hydroxylated monoclinic ZrO2(001) with 7.5 bridging OH per nm², etch step HCl(g) → Cl (on 1 Zr) + H (on 1 O) (HCl splitting its H-Cl bond, starting over Zr and O), 1.07 nm² surface cell; rev-vdW-DF2//r2SCAN+rVV10 (remark: not checked against measurements); energy change on forming the product from the separated reactants -1.32 eV
the reaction CH3CH2I* → CH2CH2I* + H* on Mo(110) precovered with 8.9 Cl per nm², 1.12 nm² cell; rev-vdW-DF2 (remark: the barrier may be too high, as the path starts above the reactants' lowest state; the layer rearranges into a higher form than its reference, and a lower one may exist); r(C···H) of the scissile bond in the transition structure 1.54 angstrom; rigid-slab imaginary frequency at the first-order saddle point, given as a positive number 904 cm⁻¹; net atomic Bader charges summed over the adsorbate in the transition state -0.37 e; zero-point energy correction to the forward activation energy -0.14 eV
β-Ga2O3 (C2/m), C on O's site next to S on O's site, in its lowest form at each charge; r2SCAN (remark: not checked against measurements); Ω_rel at q = 0 15.7 Å3; dE_f/dε for biaxial strain in the (001) plane, tension positive, q = 0 -382 meV/%; dE_f/dε (uniaxial stress ∥ [100], tensile ε > 0, q = 0) -104 meV/%
OH/H-terminated Si(100)-(2×1) (one of each per dimer, all OH on the same side of the dimer row), reaction O-H* + O-SiH2(NEt2)* → (O)2SiH2* + HNEt2 (later ligand exchange; following O-H* + SiH2(NEt2)2 → O-SiH2(NEt2)* + HNEt2; the grafted Si is bonded to one O of the surface), 1.18 nm² supercell; HSE06-D3(BJ)//r2SCAN+rVV10 (remark: its k-points omit Γ, so the gap may be too wide); calculated thin-slab E_g including surface states prior to reaction 1.99 eV; highest occupied level of the slab relative to the vacuum level before the reaction -4.84 eV; slab LUMO energy relative to vacuum before the reaction step -2.85 eV; calculated thin-slab band gap including surface states at the transition state 1.94 eV
layered hexagonal phase of AlN containing magnesium at 8.33% and silicon at 8.33% of the cation sites, constrained to stay flat, in-plane lattice fixed to that of wurtzite (0001) at -3% biaxial strain, one Al40Mg4Si4N48 special quasirandom structure; r2SCAN+rVV10; effective coordination of N atoms 3.2; average bond length of N 1.762 angstrom
amorphous HfO2 film on amorphous SiO2, interstitial O (charge -2; 1.4 Å into the amorphous SiO2 from the interface; nearest its centre are O at 0.0 Å, Si at 1.6 Å and Hf at 2.0 Å) in a stack; PBEsol on HSE06 geometries (remark: atoms' shifts narrowly missed their lab check; one small model of the interface; includes a wider rearrangement of the stack); defect-induced initial-state Si 2p CLS of a single atom at 1.6 Å from the centre of the defect -0.52 eV; defect-induced initial-state Hf 4f CLS of a single atom at 2.0 Å from the centre of the defect -0.61 eV; initial-state O 1s core-level shift (CLS) in binding energy due to the defect for a single atom at 2.6 Å from its centre (lower in value of 2 inequivalent sites there) -0.57 eV; defect-induced initial-state O 1s binding-energy shift for one atom 2.6 Å from the defect center (higher-valued of 2 site types at that distance) -0.51 eV; defect-induced initial-state O 1s CLS of a single atom at 2.7 Å from the centre of the defect -0.05 eV; defect-induced initial-state O 1s CLS of a single atom at 2.8 Å from the centre of the defect -0.87 eV
thermal ALD of MoSi2 on Mo/Si-terminated tetragonal MoSi2(110) from MoF5, then SiH3Cl, doses: 10 Pa for 2 s then 100 Pa for 10 s, with 5 s purges; a mean-field microkinetic model on rev-vdW-DF2 (worse than guessing on published processes) (remark: this model missed its lab check; growth from the precursor alone may be false; some by-products' volatility is assumed; by-products leave only because the model's crowding weakens their binding; self-limited growth; the amount may depend on the film's assumed reach); net Mo loading per cycle at T = 200 °C 3.8 atoms/nm²; net Si loading per cycle at T = 200 °C 7.7 atoms/nm²; net Mo loading per cycle at T = 300 °C 5.0 atoms/nm²; net Si loading per cycle at T = 300 °C 10 atoms/nm²; net Mo loading per cycle at T = 400 °C 12 atoms/nm²; net Si loading per cycle at T = 400 °C 24 atoms/nm²
wet-chemical Si-H bond oxidation by aqueous H2O2 in a SiH(SiH3)2-H cluster representing silicon, 2 additional explicit water molecules, 1 M etchant, stepwise oxidation; ωB97M-V/SMD//B3LYP-D4 (remark: this method missed its lab check); gas-phase electronic contribution to the activation free energy at 25 °C 134.6 kJ mol⁻¹; implicit solvation contribution to the free energy barrier at 25 °C -30.3 kJ mol⁻¹; vibrational zero-point term in the activation Gibbs energy at T = 25 °C -5.5 kJ mol⁻¹; thermal enthalpy term in the activation free energy at 25 °C 3.3 kJ mol⁻¹; entropic component of the activation free energy (−TΔS, 25 °C) 40.2 kJ mol⁻¹
amorphous indium-zinc oxide (5:1 In:Zn), In atom (bonded to 5 O; 3.91 Å from the defect) at an O vacancy with one H 2.8 Å away (charge -1; as H on metal; the missing O was bonded to 3 In; the metals nearest to the vacant site are In at 1.5 Å, In at 1.9 Å, In at 2.3 Å, In at 2.8 Å and In at 3.4 Å); r2SCAN (remark: not checked against measurements; a learned potential made the glass; metals trap two of the electrons, and in HSE06 such forms are almost never as stable as charge +1; without the cell's charged background, about 0.2 eV higher per unit of positive charge; with the core hole its sign may differ); In 1s binding energy shift in the initial-state approximation, relative to the In mean in the pristine film 0.13 eV; initial-state In 1s core-level binding energy shift relative to the same atom in the defect-free structure 0.13 eV
NH2NH adsorbed on Ru(0001) already carrying 2.0 CH2CHCHCH2 adsorbates per square nanometre, surface cell area 1.02 nm²; rev-vdW-DF2; shortest adsorbate-to-substrate N–Ru bond distance 2.12 angstrom; r(N–H) within the adsorbate 1.03 angstrom; intramolecular N–N bond length of the adsorbed species 1.45 angstrom
4H-SiC (P63mc), Ga on Si's site next to interstitial H, 4H polytype, charge 0, on the Si site with 4 C at 1.89 to 1.90 Å, atom: Ga with 1 H at 1.70 Å and 4 C at 1.92 to 2.45 Å, part of the defect; r2SCAN; ground-state q_Bader(Ga) 1.23 e
bare Al(111), surface Al atom (bonded to 2 Al, and to 2 F and N of the adsorbate; 1.4 Å above the adsorbate-free surface's top heavy atom) beside reacted NF3 (split into N (on Al) and 3 × F (on Al)), coverage 0.91 per nm²; r2SCAN ΔSCF on r2SCAN+rVV10 geometries (remark: its lab check passed, but had no case like this; other products may be lower); Al 2p3/2 binding energy (referenced to the Fermi level, calibrated to one measured line) 73.76 eV; binding energy offset of the aluminum 2p3/2 photoemission peak from the substrate's own peak 1.11 eV; initial-state term of ΔE_B(Al 2p3/2) relative to the substrate line 0.20 eV; final-state component of the Al 2p3/2 CLS (referenced to the substrate line) 0.91 eV
SiH2I2 adsorbed on Co/Si-terminated CoSi(100) precovered with 3.4 CH2CHCH2 per nm², 1.17 nm² cell; RPBE//rev-vdW-DF2 (remark: the same calculation in rev-vdW-DF2 missed its lab check on clean surfaces; the layer rearranges into a higher form than its reference, and a lower one may exist; it may split as it lands; an adsorbate has partly split; an adsorbed state may be short-lived); change in adsorption energy relative to the clean surface (positive = weaker binding) 1.88 eV
sapphire (Al2O3), Al-site Ag (Ag_Al), charge 0, spin 1, about C3 symmetry, nucleus: O with 4 Al at 1.85 to 1.97 Å, 4.73 Å from the atom with the most spin, mean of 3 alike; DD-PBE0 on HSE06 geometries; Fermi contact hyperfine coupling a_iso of ¹⁷O -1.54 MHz; anisotropic ¹⁷O hyperfine coupling constant b (A∥ = a + 2b) -0.95 MHz; nuclear quadrupole coupling constant of ¹⁷O 2.53 MHz; atomic spin population (Voronoi partitioning) 0.010 electrons
the reaction Si2H6* → SiH3SiH2* + H* on Si-terminated Mo3Si(110) precovered with 3.7 N(CH3)2 per nm², 1.35 nm² cell; RPBE//rev-vdW-DF2 (remark: not checked against measurements; the layer rearranges into a higher form than its reference, and a lower one may exist; an adsorbate has partly split; an adsorbed state may be short-lived; the search may have missed a lower arrangement of the layer); reaction energy with each species adsorbed separately -0.24 eV
reaction 5 RhF6(g) + 13 SiH3CH3(g) → Rh5Si3(s) + 10 SiF3CH3(g) + 39/2 H2(g) + 3 CH3(g); CCSD(T) with measured sublimation enthalpies and rev-vdW-DF2's formation energy of the solid; ΔH_298K for the reaction -97.40 eV
a free-standing (110) film of 6 cation layers cut from rutile (P42/mnm) TiO2, 2×1 cell, bare, doped with 2 Nd for Ti and 1 O vacancy per 38 Å² cell, dopants in the second cation layer; r2SCAN+rVV10 (remark: not checked against measurements); average effective coordination number (ECN) of neodymium atoms 6.65; average Nd bond length 2.403 angstrom; mean net atomic charge of Nd from Bader analysis 2.17 e; nearest-neighbor Nd–Nd distance 3.82 angstrom; minimum distance between Nd and the oxygen vacancy 1.46 angstrom; mean Δ(bond vector) far from dopants 0.02 angstrom
tetragonal ZrSiO4 (I41/amd, tetragonal), Zr-site Y paired with Zr-site Y (Y_Zr–Y_Zr), charge -1, spin 1/2, about Cs symmetry, nucleus: Y with 8 O at 2.22 to 2.47 Å, part of the defect, 2.47 Å from the atom with the most spin; r2SCAN on HSE06 geometries; atomic spin population (Voronoi partitioning) -0.004 electrons
orthorhombic (Pca2_1) HfO2(001) ferroelectric capacitor with Ti-terminated TiN(111) electrodes at zero bias, 8 cation planes thick, rock-salt TiN strained to fit the film, abrupt single-domain model, polarization counted from cubic fluorite, with 1/2 O removed for each outermost cation at its top interface, polarized away from the top interface; HSE06 band edges on the r2SCAN+rVV10 line-up (remark: this method missed its lab check); conduction-band offset from the electrode Fermi level (P away from the interface) 1.68 eV; electron Schottky barrier height with polarization pointing toward the interface 1.69 eV; p-type SBH (polarization away from the interface) 4.46 eV; Φ_p (P pointing toward the interface) 4.45 eV
a Si dangling bond (backed by two O and one Si) near the interface of SiO2 on Si(001) (model 2), 0.9 Å into the amorphous SiO2 from interface 1, total charge 0, reaction: Si-F + H2O → Si-OH + HF; HISS (remark: one path at one site in one model; the products have a lower arrangement; not checked against measurements); energy of the transition state relative to the final state 1.06 eV; energy of reaction (final minus initial state) 0.41 eV
ferroelectric orthorhombic HfO2, O-site C (C_O), O sublattice position coordinated by 3 Hf atoms, mean separation 2.10 Å, total spin magnetization 1 μB (charge state +1), 0 μB (charge state 0), metastable state of the +1 defect; HISS + one-dimensional multiphonon theory with HSE06 coupling (remark: other routes probably dominate; depends on where the coupling is taken; such values missed their lab check badly, and real capture can be far faster); direct nonradiative multiphonon electron capture cross section at T = 300 K, initial charge state +1 1e-23 cm²
In-Ga-Zn oxide (amorphous, 2:1:3 metal atomic ratio), O atom (neighbours Ga at 1.89 Å (which has 5 O), In at 2.15 Å (5 O), In at 2.16 Å (6 O); 2.78 Å from the defect) at interstitial H (charge -1; as H on metal; nearest metals Zn at 1.9 Å, In at 1.9 Å, Zn at 2.1 Å, Zn at 2.2 Å and In at 3.4 Å); HSE06 ΔSCF on r2SCAN geometries (remark: not checked against measurements; a learned potential made the glass; usually not the lowest form at this charge; includes a lasting rearrangement of the glass; without the cell's charged background, about 0.2 eV higher per unit of positive charge); O 1s binding energy relative to the average for oxygen in the defect-free film -0.65 eV
reaction Si2H6* → 2 SiH3* on Si-terminated IrSi(011) (axes b < a < c) precovered with 2.5 CH2CHCH2 per nm², surface cell area 1.57 nm²; optB88-vdW//rev-vdW-DF2 (remark: not checked against measurements; it may split as it lands); reaction energy with each species adsorbed separately -2.63 eV
calcium-doped wurtzite ZnO (50% of cation sites), fully relaxed Zn24Ca24O48 supercell, one special quasi-random structure; LDA (remark: not checked against measurements); thickness-extensional coupling factor squared, k_t² 33.0 %